RPBE predicts that the Ni atom at the Σ3 twist boundary on the (110) plane of bcc Mo (one solute atom per 0.84 nm²) (remark: only its sign in r2SCAN was checked against measurements) has a Rice-Wang change in the work of separation per solute atom (negative if embrittling) (solute at its most stable site on either fracture surface) of -0.40 eV.